Q: What does DFT-r2SCAN give for Al in dilute solid solution in orthorhombic manganese tetraboride (MnB₄) (Pnnm)?
A: The heat of solution of aluminum on the boron sublattice is 2.86 eV, the heat of solution of aluminum on the boron sublattice at the solubility limit is 2.95 eV and the Al_B defect relaxation volume ΔV_rel is 9.7 Å3.

Task: estimate the HSE06, as a correction to r2SCAN+rVV10 result for the (10-2) surface of SbAs3Se6 (P21/m) (remark: about 0.4 eV more on a face of like energy).
Answer: HSE06-calculated ionization energy (IE) 5.03 eV and depth of the HSE06 conduction band minimum below the vacuum level 4.10 eV

Q: What does DFT-r2SCAN give for La2Pd2O5 (P42/m)?
A: The net magnetic moment μ is 0.0 μB/atom.

Q: What does DFT-r2SCAN give for triclinic Nb₄WO₁₃ (P1)?
A: The density is 5.82 g cm⁻³, the ΔE vs. competing phases is 30 meV/atom and the cohesive energy is 6.66 eV per atom.

Task: estimate the DFT-r2SCAN result for tetragonal CrTiN₂ (I4₁/amd).
Answer: net magnetic moment μ 0.6 μB/atom

Task: estimate the DFT-r2SCAN result for rhombohedral Ti₃Au₂C₂Sb (R3m).
Answer: volume 15 A^3/atom

Task: estimate the DFT-PBEsol result for the (211) surface of VPt8 (I4/mmm).
Answer: surface energy per unit area 2.3 J/m2

Q: What does DFT-r2SCAN give for orthorhombic TaAu₂ (Immm)?
A: The incompressibility is 207 GPa.

Q: What does DFT-r2SCAN give for cubic Pd₃ThS₄ (Pm3̄n)?
A: The density is 7.41 g cm⁻³, the ΔE vs. competing phases is -1 meV/atom, the cohesive energy is 4.87 eV per atom and the electronic DOS g(EF) is 0.34 per eV per atom.

Task: estimate the DFT-r2SCAN result for Au2Ti7N6 (P-3m1).
Answer: density 8.14 g cm⁻³, ΔE vs. competing phases 23 meV/atom, cohesive energy 6.19 eV per atom and electronic DOS g(EF) 0.53 per eV per atom

Q: What does r2SCAN+rVV10 give for trigonal SrSc₂Hf₄S₁₂ (P3̄1m)?
A: The density is 4.69 g cm⁻³, the ΔE vs. competing phases is 16 meV/atom and the cohesive energy is 5.88 eV per atom.

Q: What does DFT-r2SCAN give for the (100) surface of YHf2Au7 (Pmmn)?
A: The surface energy per unit area is 1.2 J/m2.

Q: What does DFT-r2SCAN give for tetragonal NdScGe (I4/mmm) (remark: 4f moments left out)?
A: The highest magnetic moment on any atom is 0.25 μ_B, the magnetisation μ0M is 0.16 T, the Fermi-level spin polarization magnitude is 49 % and the energy of the lowest non-ferromagnetic order relative to the ferromagnetic state is 15 meV per magnetic atom.

Task: estimate the DFT-HSE06 result for tetragonal Cu₂SiO₃ (P4₁).
Answer: calculated band gap 3.4 eV

Q: What does DFT-r2SCAN give for tetragonal La₂SnO₂ (I4/mmm)?
A: The volume is 24 A^3/atom.

Task: estimate the DFT-r2SCAN result for the (213̄0) surface of hexagonal Y₄Ni₁₇Ru₃ (P6̄2m).
Answer: surface energy per unit area 2.2 J/m2

Q: What does DFT-r2SCAN give for triclinic Zr₃TiSn₄O₁₂ (P1)?
A: The formation energy is -2.7 eV per atom.

Q: What does HSE06+D3 give for PbS (Cmcm)?
A: The formation energy is -0.6 eV per atom.
As measured, PbS (galena, Fm-3m) has a formation enthalpy of -24 kcal/mol (298 K).

Task: estimate the DFT-r2SCAN result for the (0001) surface of Y3N2H3 (R-3m).
Answer: work function 3.7 eV

Task: estimate the r2SCAN+rVV10 result for Cs2LiCuMg2Te4 (C222).
Answer: net magnetic moment μ 0.0 μB/atom

Task: estimate the DFT-HSE06 result for monoclinic manganese bismuth selenide (Bi₂MnSe₄) (C2/m).
Answer: calculated Eg^dir 1.74 eV and calculated band gap with SOC 1.01 eV

Q: What does DFT-r2SCAN give for Sc3CuZn2N (Fd-3m)?
A: The formation energy is -0.9 eV per atom.

Q: What does DFT-r2SCAN give for the (202̄1) surface of hexagonal PdW₂N₃ (P6̄m2)?
A: The surface energy per unit area is 2.4 J/m2.

Task: estimate the DFT-r2SCAN result for orthorhombic NaSrCaSiO₄F (Ima2).
Answer: density 3.94 g cm⁻³, ΔE vs. competing phases -1 meV/atom and cohesive energy 5.65 eV per atom